DFT results

Q: What does r2SCAN + spin-orbit coupling give for C17H18BrO2P (No. 2)?
A: The r2SCAN gap with the coupling is 3.90 eV.

Task: estimate the r2SCAN + spin-orbit coupling result for BeZnTe2 (No. 26).
Answer: r2SCAN gap with the coupling 1.77 eV

Q: What does r2SCAN + spin-orbit coupling give for rubidium metaarsenite (RbAsO2) (No. 57)?
A: The r2SCAN gap with the coupling is 4.31 eV.

Task: estimate the r2SCAN + spin-orbit coupling result for Li5NaBr6 (No. 12).
Answer: r2SCAN gap with the coupling 5.47 eV

Q: What does r2SCAN + spin-orbit coupling give for LiSrN (P42/mmc)?
A: The r2SCAN gap with the coupling is 0.62 eV.

Q: What does r2SCAN + spin-orbit coupling give for C12H11N3 (P21)?
A: The r2SCAN gap with the coupling is 2.52 eV.

Q: What does r2SCAN + spin-orbit coupling give for PtAsP (No. 198)?
A: The r2SCAN gap with the coupling is 0.79 eV.

Task: estimate the r2SCAN + spin-orbit coupling result for calcium selenogallate (CaGa2Se4) (No. 97).
Answer: r2SCAN gap with the coupling 2.03 eV

Q: What does r2SCAN + spin-orbit coupling give for ThAgTlCl6 (No. 163)?
A: The r2SCAN gap with the coupling is 3.54 eV.

Task: estimate the r2SCAN + spin-orbit coupling result for Na3LiH4 (Cmmm).
Answer: r2SCAN gap with the coupling 4.29 eV

Task: estimate the r2SCAN + spin-orbit coupling result for orthorhombic Ba2SiO4 (Pnma).
Answer: r2SCAN gap with the coupling 5.40 eV

Task: estimate the r2SCAN + spin-orbit coupling result for C6H6As2Cl4N2 (No. 2).
Answer: r2SCAN gap with the coupling 3.08 eV